Simulation summary

Within DFT-PBEsol, NbMo₆ in R-3 is found to have a bulk elastic modulus of 266 GPa. Within PET-OMat-S (machine-learned potential), a neutral H interstitial in GdAgCu4 in F-43m (24-atom cell, from the pure elements) is found to have a formation energy of 0.1 eV. HfTiCu in I4mm was studied in DFT-PBEsol, where its N(E) within ~0.2 eV of EF equals 0.606 states/eV per atom, its average Fermi velocity equals 3.379 10⁵ m/s, its arithmetic mean of the Voigt and Reuss shear moduli equals 59.30 GPa, its E_Hill equals 154.9 GPa, its elastic tensor component C11 equals 211.1 GPa and its elastic tensor component C12 equals 80.13 GPa. Within MACE-MPA-0 (machine-learned potential), EuCa₆ in R-3 is found to have a V/N of 42 Å3/atom.